First-principles data

Al2SiTe (space group I-42d), Si on Al's site by r2SCAN+rVV10 with HSE06 band edges → ZPL energy for hole capture by the -1 charge state 1.12 eV, Franck–Condon relaxation energy on hole trapping by the -1 charge state 0.54 eV, average phonon energy for hole capture in charge state -1 24 meV, lower bound on the Huang–Rhys factor S for hole capture in charge state -1 22.8, classical barrier for nonradiative hole capture in charge state -1 0.16 eV, peak photon energy emitted if hole capture by the -1 charge state is radiative 0.59 eV
CdZn3Se4 (space group P-43m), Cd vacancy by r2SCAN with HSE06 band edges (remark: further charges may be stable) → zero-phonon line energy E$_{ZPL}$ for capture of an electron by the defect with charge -1 1.08 eV, reorganisation energy λ for electron capture by a centre of charge -1 0.47 eV, mean phonon energy E$_{ph}$ for capture of an electron by the -1 charge state 17 meV, lower limit on the Huang–Rhys factor for electron capture by a center of charge -1 27.5, classical ΔE$_{b}$ for nonradiative electron capture at charge -1 0.21 eV, luminescence band maximum for radiative capture of an electron by the defect with charge -1 0.62 eV
CaSi(BO$_{3}$)$_{2}$ (space group R$\bar{3}$), calcium vacancy by r2SCAN with HSE06 band edges → zero-phonon line energy E$_{ZPL}$ for capture of an electron by the defect with charge -1 5.38 eV, reorganisation energy λ for electron capture by a centre of charge -1 1.53 eV, mean phonon energy E$_{ph}$ for capture of an electron by the -1 charge state 102 meV, lower limit on the Huang–Rhys factor for electron capture by a center of charge -1 15.0, classical ΔE$_{b}$ for nonradiative electron capture at charge -1 2.41 eV, luminescence band maximum for radiative capture of an electron by the defect with charge -1 3.85 eV
Nb$_{2}$PS$_{10}$ (space group P2$_{1}$2$_{1}$2), phosphorus vacancy by r2SCAN+rVV10 with HSE06 band edges (remark: further charges may be stable) → zero-phonon line energy E$_{ZPL}$ for capture of an electron by the defect with charge 0 1.24 eV, reorganisation energy λ for electron capture by a centre of charge 0 0.18 eV, mean phonon energy E$_{ph}$ for capture of an electron by the 0 charge state 44 meV, lower limit on the Huang–Rhys factor for electron capture by a center of charge 0 4.2, classical ΔE$_{b}$ for nonradiative electron capture at charge 0 1.52 eV, luminescence band maximum for radiative capture of an electron by the defect with charge 0 1.06 eV